formula; case; method; remark; result
Al-terminated CsCl-type NiAl(100) with 16.0 O atoms per nm², deposited at random and annealed; mean of 2 samples, 131 Å² surface cell; r2SCAN; -; "mean length of the Al–O bonds joining the added atoms to the substrate 1.83 angstrom; mean length of the Ni–O bonds joining the added atoms to the substrate 2.06 angstrom"
CsCl-structure RuAl(100) (Al-terminated) with one O_ads per cell; 142 Å² surface cell; r2SCAN; -; mean length of the Al–O bonds joining the added atoms to the substrate 1.77 angstrom
CsCl-type IrAl(110) with an ordered adlayer of one O atom per primitive surface cell; primitive surface cell; r2SCAN; the layer's order was imposed; "mean length of the Al–O bonds joining the added atoms to the substrate 1.80 angstrom; mean length of the Ir–O bonds joining the added atoms to the substrate 2.15 angstrom"
CsCl-type NiAl(110) under a thin melt-quenched SiO2 layer; layer of 39 atoms per nm², mean of 2 samples, 93 Å² surface cell; r2SCAN; a learned potential made the layer; "mean length of the Al–O bonds joining the added atoms to the substrate 1.85 angstrom; mean length of the Ni–O bonds joining the added atoms to the substrate 2.10 angstrom; mean length of the Ni–Si bonds joining the added atoms to the substrate 2.52 angstrom"
CsCl-type ScAl(110) under a thin melt-quenched SiO2 layer; layer of 40 atoms per nm², mean of 2 samples, 128 Å² surface cell; r2SCAN; "a learned potential made the layer; the bare face reconstructs in this cell"; "mean length of the Al–O bonds joining the added atoms to the substrate 1.85 angstrom; mean length of the Al–Si bonds joining the added atoms to the substrate 2.71 angstrom; mean length of the Sc–O bonds joining the added atoms to the substrate 2.17 angstrom; mean length of the Sc–Si bonds joining the added atoms to the substrate 2.87 angstrom"
L12 Al3Lu(111) with 8.3 O atoms per nm², deposited at random and annealed; mean of 2 samples, 120 Å² surface cell; r2SCAN; -; "mean length of the Al–O bonds joining the added atoms to the substrate 1.79 angstrom; mean length of the Lu–O bonds joining the added atoms to the substrate 2.17 angstrom"
D022 Al3Ti(112) with 8.2 O atoms per nm², deposited at random and annealed; mean of 2 samples, 110 Å² surface cell; r2SCAN; -; "mean length of the Al–O bonds joining the added atoms to the substrate 1.82 angstrom; mean length of the Ti–O bonds joining the added atoms to the substrate 1.94 angstrom"
(111) surface of L1_2 Al₃Li with one O adatom per cell; 111 Å² surface cell; r2SCAN; -; "mean length of the Al–O bonds joining the added atoms to the substrate 1.77 angstrom; mean length of the Li–O bonds joining the added atoms to the substrate 1.82 angstrom"
Al-terminated C2/m CuAl(001) with 15.8 O atoms per nm², deposited at random and annealed; mean of 2 samples, cut with its top layer 0.22 Å above the next (Al) layer, termination variant 1, 146 Å² surface cell, cell with β = 125°; r2SCAN; the bare face reconstructs in this cell; "mean length of the Al–O bonds joining the added atoms to the substrate 1.81 angstrom; mean length of the Cu–O bonds joining the added atoms to the substrate 2.23 angstrom"
P-3m1 Pt2Al3(01-12) under a thin melt-quenched SiO2 layer; layer of 40 atoms per nm², mean of 2 samples, 151 Å² surface cell; r2SCAN; a learned potential made the layer; "mean length of the Al–O bonds joining the added atoms to the substrate 1.83 angstrom; mean length of the Al–Si bonds joining the added atoms to the substrate 2.71 angstrom; mean length of the Pt–Si bonds joining the added atoms to the substrate 2.34 angstrom"
melt-quenched SiO₂ thin film on Os₂Al₃-type Ru₂Al₃(110); layer of 39 atoms per nm², mean of 2 samples, 155 Å² surface cell; r2SCAN; a learned potential made the layer; "mean length of the Al–O bonds joining the added atoms to the substrate 1.88 angstrom; mean length of the Al–Si bonds joining the added atoms to the substrate 2.77 angstrom; mean length of the Ru–O bonds joining the added atoms to the substrate 2.28 angstrom; mean length of the Ru–Si bonds joining the added atoms to the substrate 2.38 angstrom"